Calculated properties

One impact of a neutral 35 eV Ar atom on GaN(0001) with 0.75 ML Cl (three per four top-layer Ga atoms) (projectile launched perpendicular to the surface, aimed to miss chlorine at height 1.8 Å by 1.42 Å and gallium at depth 0.1 Å by 0.16 Å, 0 K substrate, negative depths lie above the highest host atom) was studied in r2SCAN molecular dynamics (remark: one trajectory, not a mean), where its instantaneous depth of the bombarding particle 34.6 fs into the trajectory equals -1.44 Å, its instantaneous depth of the bombarding particle 39.3 fs into the trajectory equals -1.13 Å, its instantaneous depth of the bombarding particle 58.1 fs into the trajectory equals -0.88 Å, its instantaneous depth of the bombarding particle 108.5 fs into the trajectory equals -2.59 Å, its instantaneous depth of the bombarding particle 147.5 fs into the trajectory equals -4.33 Å and its instantaneous depth of the bombarding particle 172.2 fs into the trajectory equals -5.53 Å. Within r2SCAN molecular dynamics, one impact of a neutral 25 eV Ar atom on Si(111), with one H on each top Si atom, after 5.2 exchanges per nm² of H for F (incident along the normal, on a line that passes 1.28 Å from F 1.6 Å above the top and 1.25 Å from Si 0.1 Å below the top, slab at 0 K, depths below the host's highest atom, negative above it) (remark: one trajectory, not a mean) is found to have an instantaneous depth of the bombarding particle 1.2 fs into the trajectory of -4.52 Å, an instantaneous depth of the bombarding particle 7.1 fs into the trajectory of -3.88 Å, an instantaneous depth of the bombarding particle 13 fs into the trajectory of -3.23 Å, an instantaneous depth of the bombarding particle 19 fs into the trajectory of -2.61 Å, an instantaneous depth of the bombarding particle 21.5 fs into the trajectory of -2.37 Å and an instantaneous depth of the bombarding particle 25.5 fs into the trajectory of -2.02 Å. One impact of a neutral 50 eV Ar atom on bare MgO(100) (incident along the normal, aimed at a point 0.1 Å from the highest Mg atom, on a line that passes 0.10 Å from Mg at the top and 0.09 Å from O 2.1 Å below the top, slab at 0 K, depths below the host's highest atom, negative above it) was studied in r2SCAN molecular dynamics (remark: one trajectory, not a mean), where its instantaneous depth of the bombarding particle 0.8 fs into the trajectory equals -4.02 Å, its instantaneous depth of the bombarding particle 5 fs into the trajectory equals -3.37 Å, its instantaneous depth of the bombarding particle 9.2 fs into the trajectory equals -2.72 Å, its instantaneous depth of the bombarding particle 13.4 fs into the trajectory equals -2.07 Å, its instantaneous depth of the bombarding particle 17.7 fs into the trajectory equals -1.43 Å and its instantaneous depth of the bombarding particle 20.8 fs into the trajectory equals -1.08 Å. One impact of a neutral 25 eV Cl atom on amorphous SiO$_2$ with free OH at a surface density of 1.4 groups/nm² (perpendicular impact, aimed 0.34 Å laterally from an O atom 0.6 Å beneath the top and 1.46 Å from a Si atom 1.2 Å beneath the top, 0 K slab, at the instant of greatest force on the projectile) was studied in r2SCAN molecular dynamics (remark: the slab is thin for this impact; one trajectory, not a mean; a learned potential made the glass), where its depth of the impinging particle referenced to the topmost atom of the host (positive downwards) equals -0.34 Å. One impact of a neutral 50 eV Ar atom on bare (100) face of Si$_{0.5}$Ge$_{0.5}$ reconstructed into a p(2×2) pattern of tilted dimers (perpendicular impact on a slab at 0 K, lateral offsets of 0.68 Å from Ge lying 4.4 Å below the uppermost host atom and 1.25 Å from Si lying 5.8 Å below it, depth negative above that atom) was studied in r2SCAN molecular dynamics (remark: the slab is thin for this impact; one trajectory, not a mean), where its instantaneous depth of the bombarding particle 0.8 fs into the trajectory equals -2.12 Å, its instantaneous depth of the bombarding particle 5 fs into the trajectory equals -1.47 Å, its instantaneous depth of the bombarding particle 9.2 fs into the trajectory equals -0.82 Å, its instantaneous depth of the bombarding particle 13.4 fs into the trajectory equals -0.17 Å, its instantaneous depth of the bombarding particle 17.7 fs into the trajectory equals 0.48 Å and its instantaneous depth of the bombarding particle 22 fs into the trajectory equals 1.13 Å. Within r2SCAN molecular dynamics, one impact of a neutral 50 eV Ar atom on W(110) without adsorbates (incidence: normal, impact parameters: 1.57 Å and 1.69 Å (two first-layer W atoms), slab temperature: 0 K, depth origin: topmost host atom, positive downward) (remark: one trajectory, not a mean) is found to have an instantaneous depth of the bombarding particle 108.4 fs into the trajectory of -4.05 Å. One impact of a neutral 50 eV Ar atom on fluorinated monoclinic HfO$_2$($\bar{1}$11) with 18.3 F per nm², after 4.6 exchanges per nm² of O for 2 F (perpendicular impact on a slab at 0 K, lateral offsets of 0.85 Å from F lying 2.1 Å below the uppermost host atom and 1.61 Å from Hf lying 2.9 Å below it, depth negative above that atom) was studied in r2SCAN molecular dynamics (remark: one trajectory, not a mean), where its instantaneous depth of the bombarding particle 25.7 fs into the trajectory equals 1.24 Å, its instantaneous depth of the bombarding particle 26.7 fs into the trajectory equals 1.37 Å, its instantaneous depth of the bombarding particle 48.5 fs into the trajectory equals 2.92 Å, its instantaneous depth of the bombarding particle 89 fs into the trajectory equals 3.28 Å, its instantaneous depth of the bombarding particle 202.4 fs into the trajectory equals 1.17 Å and its instantaneous depth of the bombarding particle 274.3 fs into the trajectory equals -0.71 Å. One impact of a neutral 50 eV Ar atom on Mo(110) without adsorbates (approach at 75° from perpendicular, extrapolated incoming path passing two first-layer Mo atoms at 1.83 and 1.43 Å, target temperature 0 K, depth increasing inward from the highest host atom) was studied in r2SCAN molecular dynamics (remark: one trajectory, not a mean), where its instantaneous depth of the bombarding particle 153.8 fs into the trajectory equals -4.37 Å. Within r2SCAN molecular dynamics, one impact of a neutral 25 eV Kr atom on Cu(111) without adsorbates (incidence: normal, impact parameters: 0.71 Å and 1.90 Å (two first-layer Cu atoms), slab temperature: 0 K, depth origin: topmost host atom, positive downward) (remark: one trajectory, not a mean) is found to have an instantaneous depth of the bombarding particle 1.3 fs into the trajectory of -4.05 Å, an instantaneous depth of the bombarding particle 9.8 fs into the trajectory of -3.40 Å, an instantaneous depth of the bombarding particle 18.4 fs into the trajectory of -2.75 Å, an instantaneous depth of the bombarding particle 27.1 fs into the trajectory of -2.10 Å, an instantaneous depth of the bombarding particle 36.3 fs into the trajectory of -1.46 Å and an instantaneous depth of the bombarding particle 40.8 fs into the trajectory of -1.22 Å. Within r2SCAN molecular dynamics, one impact of a neutral 50 eV Ar atom on Ru(0001) without adsorbates (perpendicular incidence, nominal impact point 0.1 Å from the midpoint of the top layer's widest interatomic gap, incidence axis 1.46 and 1.58 Å from Ru atoms in that layer, T$_s$ = 0 K, depth zero at the host's topmost atom and increasing into the bulk) (remark: one trajectory, not a mean) is found to have an instantaneous depth of the bombarding particle 0.8 fs into the trajectory of -3.87 Å, an instantaneous depth of the bombarding particle 5 fs into the trajectory of -3.22 Å, an instantaneous depth of the bombarding particle 9.2 fs into the trajectory of -2.57 Å, an instantaneous depth of the bombarding particle 13.4 fs into the trajectory of -1.92 Å, an instantaneous depth of the bombarding particle 17.8 fs into the trajectory of -1.27 Å and an instantaneous depth of the bombarding particle 22.6 fs into the trajectory of -0.64 Å. One impact of a neutral 5 eV F atom on self-supported h-BN sheet one atomic layer thick (along the surface normal, projectile path 0.71 Å from B and 0.73 Å from N, each at the top of the surface, 0 K slab, depths from the highest atom of the host, negative above it) was studied in r2SCAN molecular dynamics (remark: one trajectory, not a mean), where its instantaneous depth of the bombarding particle 1.2 fs into the trajectory equals -2.96 Å, its instantaneous depth of the bombarding particle 9.6 fs into the trajectory equals -2.33 Å, its instantaneous depth of the bombarding particle 17.8 fs into the trajectory equals -1.70 Å, its instantaneous depth of the bombarding particle 27.7 fs into the trajectory equals -1.13 Å, its instantaneous depth of the bombarding particle 33.8 fs into the trajectory equals -1.11 Å and its instantaneous depth of the bombarding particle 74.4 fs into the trajectory equals -1.33 Å. One impact of a neutral 50 eV Ar atom on monolayer MoS$_2$ (approach at 75° from perpendicular, extrapolated incoming path passing two first-layer S atoms at 1.18 and 0.63 Å, target temperature 0 K, depth increasing inward from the highest host atom) was studied in r2SCAN molecular dynamics (remark: one trajectory, not a mean), where its instantaneous depth of the bombarding particle 122 fs into the trajectory equals -3.84 Å. Within r2SCAN molecular dynamics, one impact of a neutral 25 eV Ar atom on clean (100) surface of TiN (at normal incidence, aim 0.1 Å from the highest Ti, passing 0.10 Å from Ti at depth 0.2 Å and 0.10 Å from N at depth 2.2 Å, slab at T = 0 K, depths relative to the highest host atom (positive below, negative above)) (remark: one trajectory, not a mean) is found to have an instantaneous depth of the bombarding particle 46.1 fs into the trajectory of -1.43 Å, an instantaneous depth of the bombarding particle 63.2 fs into the trajectory of -2.04 Å, an instantaneous depth of the bombarding particle 81.1 fs into the trajectory of -2.72 Å, an instantaneous depth of the bombarding particle 97.6 fs into the trajectory of -3.37 Å, an instantaneous depth of the bombarding particle 114.8 fs into the trajectory of -4.04 Å and an instantaneous depth of the bombarding particle 131.7 fs into the trajectory of -4.69 Å. One impact of a neutral 35 eV Ar atom on rearranged form of bare β-Si3N4(0001) (incident along the normal, aimed at a point 0.1 Å from the highest Si atom, on a line that passes 0.10 Å from Si 0.6 Å below the top and 1.66 Å from N at the top, slab at 0 K, depths below the host's highest atom, negative above it) was studied in r2SCAN molecular dynamics (remark: one trajectory, not a mean), where its instantaneous depth of the bombarding particle 1 fs into the trajectory equals -3.17 Å, its instantaneous depth of the bombarding particle 6 fs into the trajectory equals -2.52 Å, its instantaneous depth of the bombarding particle 11 fs into the trajectory equals -1.87 Å, its instantaneous depth of the bombarding particle 16.2 fs into the trajectory equals -1.22 Å, its instantaneous depth of the bombarding particle 22.2 fs into the trajectory equals -0.63 Å and its instantaneous depth of the bombarding particle 23.5 fs into the trajectory equals -0.56 Å.